First-principles data

With hybrid DFT (HSE06), we obtain for Bi4As2Se3S (space group Cm, no. 8) (remark: doubtful: it includes the strain energy of another functional's geometry) an energy of mixing ΔE_mix (reference states: Bi2AsS2 and Bi2AsSe2, both in space group C2/m) of 0.589 meV per atom.